Simulation summary

PBEsol ΔSCF on r²SCAN+rVV10 geometries gives a C atom (bonded to 3 H and Si; one of 3 alike) of gaseous fluorotrimethylsilane (SiMe3F) (free molecule) an EB(C 1s) (E_vac = 0, calibrated to one experimental line) of 290.19 eV and a C 1s binding energy shift relative to C bonded to 4 H in gas-phase CH4 of -0.65 eV.

LAK + Boltzmann transport with a constant mean free path predicts that CuIrB [Fdd2, No. 43] (after r2SCAN structural relaxation, unit cell with c < a < b) (remark: not checked against measurements) has a Δρ⊥/ρ0 (orbital, averaged over three axes, Bλ = 100 T·nm) of 2.6 %, a Δρ⊥/ρ0 (orbital, averaged over three axes, Bλ = 1000 T·nm) of 70 %, a longitudinal Lorentz-force magnetoresistance Δρ/ρ0 (three-axis mean, B × mean free path = 100 T nm) of 1.2 % and a longitudinal Lorentz-force magnetoresistance Δρ/ρ0 (three-axis mean, B × mean free path = 1000 T nm) of 22 %.

HSE06 on r²SCAN geometries predicts that an O atom (bonded to 3 Ga; 3.25 Å from the defect) at interstitial H (charge -1; as a hydroxyl; nearest metals Ga at 2.4 Å, Ga at 2.4 Å, Ga at 2.5 Å, Ga at 2.8 Å and Ga at 3.2 Å) in amorphous form of Ga2O3 (remark: such values missed their lab check; a learned potential made the glass; metals trap two of the electrons, and in HSE06 such forms are almost never as stable as charge +1; includes a lasting rearrangement of the glass) has a C_Q (e²qQ/h) of ¹⁷O of 6.58 MHz.

rev-vdW-DF2 gives P-substituted Pt(111) (one host atom replaced in the top layer) (phosphorus relaxes away from the ideal site) (remark: this method missed its lab check on pure metals) a substitution energy of P for Pt (P referenced to gas-phase PH3 minus 3/2 H2, Pt to solid Pt) of -1.05 eV and an energy of the impurity at this site relative to the same kind of site 4.6 Å deep (negative means more stable here) of -0.64 eV.